First-principles data

TiTaCAl in R3m, (11-20) surface, 9.2 Å film by PET-MAD-S 1.6 (machine-learned potential) => surface energy 2.81 J/m^2
Cd2MgZnS3Te in Pm, Tl substituting for Cd (next to 3 S and 1 Te), 1 in 8 by MACE-MPA-0 (machine-learned potential) => substitution energy 1.23 eV
Mn2GaAl in Pmmm, (110) surface, 8.7 Å film by PBE => theoretical electronic band gap 0.00 eV
PtSe2, ultrathin sheet by revPBE => ionization potential 5.59 eV
Ru in Fm-3m, (111) surface, 17.6 Å film by LDA (remark: doubtful: it includes the strain energy of another functional's geometry) => surface energy 2.85 J/m^2
TiN(001) surface, 8.3 Å film by MACE-MPA-0 (machine-learned potential) => surface energy 1.22 J/m^2
Ga2InP2As(010) surface in Imm2, 18.0 Å film by PBE (remark: doubtful: it includes the strain energy of another functional's geometry) => surface energy 0.71 J/m^2
WSi3C4 in P-43m by PBE => N(E) within ~0.4 eV of EF 0.513 states/eV per atom, ω_max(Γ) of the simulation cell 807.7 cm^-1, SiC–WC mixing energy (F-43m endmembers as reference) 317.4 meV atom⁻¹
WMo2S6 in Cm, ultrathin sheet, 1 layer by PBE+D3(BJ) => cleavage energy 0.53 J/m^2
Cu3TaTe3Se in R3m by r2SCAN => theoretical electronic band gap 1.19 eV
PdNi(100) surface in Pmmn, 5.4 Å film by vdW-DF-cx (remark: doubtful: it includes the strain energy of another functional's geometry) => surface energy 2.47 J/m^2
ilmenite-type ZnGeO3 in R-3, B substitutional on Ge, 12.5% B by PBEsol => total spin moment ms of the cell 1 μB, highest spin magnetic moment among all atomic sites 0.223 μB
ordered Mg0.5Zn0.5Ge2O5 in Amm2 by SevenNet-l3i5 (machine-learned potential) => formation energy -1.69 eV/atom
Li2O in Fm-3m, (111) surface, 5.3 Å film by PBEsol => ionization potential 3.99 eV
Mn3Sn in P63/mmc by LDA => magnetization M 1.16 μB per atom
r-BN, neutral B vacancy defect, 50-atom cell by r2SCAN+rVV10 => average displacement of first-nearest-neighbor atoms away from the defect site 0.067 Å, maximum host-atom displacement 0.069 Å